Simulation summary

We ran rev-vdW-DF2 on SiClN(C(CH₃)(NCH(CH₃)₂))(CH(CH₃)₂)(ads) on NiSi(111) with Ni/Si surface termination (remark: the surface itself rearranges) and found that its r(N–Si) within the adsorbate is 1.76 Å and its r(Si–Cl) within the adsorbate is 2.13 Å.

When SiCl2N(C(CH3)(NCH(CH3)2))(CH(CH3)2) adsorbed on Ni-terminated δ-Ni2Si(100) (axes b < a < c) is calculated with rev-vdW-DF2, the r(N–Si) within the adsorbate is 1.76 Å and the maximum Si-Cl bond length within the adsorbate is 2.26 Å.

When SiI2N(CH3)2 adsorbed on Si-terminated C49-TiSi2(021) (axes a < c < b) is calculated with rev-vdW-DF2 (remark: some starts fell apart, so it may be short-lived), the r(N–Si) within the adsorbate is 1.93 Å and the maximum Si-I bond length within the adsorbate is 2.89 Å.

When SiH₂N(C(CH₃)(NCH₃))(CH₃)(ads) on Ru(0001) is calculated with rev-vdW-DF2 (remark: some starts fell apart, so it may be short-lived), the r(N–Si) within the adsorbate is 1.85 Å and the maximum Si-H bond length within the adsorbate is 1.78 Å.